First-principles data

## AgAu<sub>4</sub>Pt in Cmmm, V<sub>Pt</sub> (q = 0), 36-atom cell
r2SCAN results
density of states within about 0.4 eV of the Fermi energy: 0.287 states/eV per atom